r2SCAN+rVV10 run on cluster of 3 Au atoms on the bare GaN(10-10) surface, unreacted with the surface (remark: this method missed its lab check; the flat form isn't level) finished: energy of the heaped or upright form less the flat-lying form = 0.59 eV
hybrid DFT (HSE06) run on Si, interstitial vanadium, net spin 4 μB at charge +1 and 5 μB at charge 0 (remark: the spin is unsure; this level is far from its measurements; such values missed their lab check) finished: lattice relaxation energy in charge state +1, starting from the relaxed structure of charge state 0 = 0.03 eV, Huang–Rhys factor for lattice relaxation after the charge-state change 0 → +1, evaluated in charge state +1 = 1.0, ħΩ (charge +1, +1/0 configuration coordinate) = 31 meV, lattice relaxation energy in charge state 0, starting from the relaxed structure of charge state +1 = 0.03 eV, Huang–Rhys factor for lattice relaxation after the charge-state change +1 → 0, evaluated in charge state 0 = 0.99, ħΩ (charge 0, +1/0 configuration coordinate) = 31 meV
harmonic transition-state theory on rev-vdW-DF2 run on the reaction Ta(CH3)3Cl* → Ta(CH3)3* + Cl* on Si-terminated TaSi2(10-12) (remark: this method missed its lab check on barriers; the surface itself rearranges) finished: log10 of the reverse reaction rate per site in s⁻¹ at unit coverages and 300 °C = 3.4
optB88-vdW//r2SCAN+rVV10 run on amorphous HfO2 surface bearing 6.7 OH groups per nm², tetrakis(dimethylamido)hafnium adsorbed on a full inhibitor layer of 1,2,4-triazole (bound by triazole + OH* → C2H2N3* + H2O; 4.2 per nm²), less one molecule per cell,, 1.19 nm² cell (remark: not checked against measurements; one patch of a glass that a learned potential made) finished: adsorption energy of the intact molecule, negative when bound = -1.36 eV
hybrid DFT (HSE06) run on 3C-SiC (space group F-43m), N on C's site next to a vacancy of C, 3C polytype, charge 0, spin 1/2, about Cs symmetry, nucleus: N with 3 Si at 1.79 to 1.80 Å, part of the defect, 3.63 Å from the atom with the most spin finished: p contribution to the site's PAW-sphere spin magnetisation = -0.004 electrons
PBE0-D3(BJ)//ωB97X-D3(BJ) run on the gas-phase oxidative addition Rh(C2H4)Cp + CH3CH2I → Rh(C2H4)(C2H5)CpI (remark: the same calculation in ωB97M-V missed its lab check on transition metals' reaction enthalpies) finished: enthalpy of reaction at 298 K = -149.0 kJ/mol
transition-state theory on HSE06-D3(BJ)//r2SCAN+rVV10 run on hydroxylated m-ZrO2(-111) with 4.5 bridging OH/nm², reaction O-H* + Mo(PhEt)2 → O-Mo(PhEt)(PhEt·H)* (Mo(PhEt)2 = bis(ethylbenzene)molybdenum), 1.33 nm² cell, gas at 10 Pa (remark: r2SCAN+rVV10 missed its lab check on sticking probabilities; a lower path may exist; with estimated vibrations) finished: Arrhenius parameter E_a for the rate constant from the adsorbed state at 250 °C = 1.45 eV, log k (base 10, k in s⁻¹) for the surface reaction from the adsorbed state at 250 °C = -0.9, decadic logarithm of the reverse reaction rate constant, k in s⁻¹, at 250 °C = 5.8, lg(r_f / s⁻¹) per site, reverse reaction excluded, T = 250 °C = -2.7
r2SCAN + Boltzmann transport with a constant relaxation time run on ReGa3 (space group P42/mnm), r2SCAN structure (remark: this method missed its lab check on Hall coefficients for a constant mean free path) finished: low-field ordinary Hall constant at 295 K for a field applied along the a direction (positive if hole-like) = 4.29 ×10⁻¹⁰ m³/C, R_H (ordinary, B → 0, B ∥ c, T = 295 K, negative if electron-like) = -24.2 ×10⁻¹⁰ m³/C, direction-averaged ordinary low-field Hall coefficient R_H at 295 K (negative for electrons) = -5.22 ×10⁻¹⁰ m³/C
DFT (r2SCAN) run on amorphous In-Ga-Zn oxide (In:Ga:Zn = 2:1:1), Zn atom (bonded to 3 O; 3.89 Å from the defect) at an O vacancy (charge 0; the missing O was bonded to 1 In, 1 Ga and 1 Zn; nearest metals Ga at 1.5 Å, In at 1.9 Å, Zn at 2.5 Å, Ga at 3.4 Å and Zn at 3.5 Å) (remark: such values missed their lab check; a learned potential made the glass) finished: zinc-67 quadrupolar coupling C_Q = 51.6 MHz, electric field gradient asymmetry parameter = 0.55
hybrid DFT (HSE06) run on an O vacancy with added N near the interface of HfO2 on Si(001), 0.3 Å into the amorphous HfO2 from interface 1, the upper (001) face of Si against HfO2 (remark: one site in one model) finished: net magnetic moment (spin only) in charge state +1 = 0.00 μ_B, shortest bond length of the N atom, to Si, charge state +1 = 1.751 angstrom, Q(N) from IAO analysis, charge state +1 = -1.04 e
RPBE//rev-vdW-DF2 run on cyclo-[C(C(C)(CH3))CHCHC(CH2)CHCH] on Ru(0001) (remark: the same calculation in rev-vdW-DF2 missed its lab check) finished: formation energy relative to CH4(g) and H2(g) = 10.99 eV
hybrid DFT (HSE06) run on SiO2 on polar 4H-SiC surfaces, Si atom (bonded to 3 C at 1.80 to 1.81 Å; 2.4 Å from the defect's centre; 6.1 Å into the 4H-SiC from the interface at the Si face (0001) of 4H-SiC) at a C vacancy with 3 N in place of 3 Si beside it (charge +3; 3.7 Å into the 4H-SiC from the interface at the Si face (0001) of 4H-SiC) in a stack (remark: one small model of the interface; includes a wider rearrangement of the stack; atoms move off their sites) finished: ground-state Si partial charge from intrinsic atomic orbitals = 1.16 e
r2SCAN-D4//ωB97X-D3(BJ) run on gas-phase dissociative ionization e⁻ + ScCl2(OEt) → ScCl2⁺ + OEt + 2 e⁻ (remark: not checked against measurements; a structure keeps a stray imaginary mode) finished: minimum energy thermochemically required for the reaction at 0 K = 11.91 eV
HSE06 + Boltzmann transport with a constant mean free path run on ZrCoP (space group Pnma), r2SCAN structure, axes b < a < c (remark: the same calculation in r2SCAN missed its lab check; its Fermi surface is small, so slight doping could change this greatly) finished: low-field ordinary Hall constant at 295 K for a field applied along the a direction (positive if hole-like) = -227 ×10⁻¹⁰ m³/C, ordinary low-field Hall coefficient R_H for B ∥ b at 295 K (negative for electrons) = 30.0 ×10⁻¹⁰ m³/C, R_H (ordinary, B → 0, B ∥ c, T = 295 K, negative if electron-like) = 132 ×10⁻¹⁰ m³/C, direction-averaged ordinary low-field Hall coefficient R_H at 295 K (negative for electrons) = -21.8 ×10⁻¹⁰ m³/C
r2SCAN+rVV10+SOC run on Sb on Mo's site in free-standing monolayer 2H-MoTe2 (remark: such values missed their lab check) finished: E(0/−1) - E_VBM = 0.61 eV, E_CBM - E(0/−1) = 0.43 eV, ε(0/-1) − E_vac = -4.34 eV, E(−1/−2) - E_VBM = 1.41 eV, E_CBM - E(−1/−2) = -0.37 eV, ε(-1/-2) − E_vac = -3.53 eV
HISS run on an O vacancy in amorphous In-Zn oxide (In:Zn = 1:3), mean over sites (remark: a learned potential made the glass; not checked against measurements; leaves out sites that trap nothing, so probably too deep for the whole film; some of its traps are shallow in r2SCAN, and may ionise in a larger cell) finished: E_CBM - E(+2/0) = -0.04 eV, (+2/0) charge transition level below the conduction band minimum, after any downhill hop in each charge state = -0.16 eV, E_C − ε(+2/0), both charge states at one site = 0.13 eV